Calculated properties

Calculations on Fe3Al2Pb (P-3m1, #164) with PET-OMat-S (machine-learned potential) yield an incompressibility of 137 GPa.
With GGA-PBEsol, we obtain for Cu2PdZn4 (I4/mmm) an incompressibility of 123 GPa.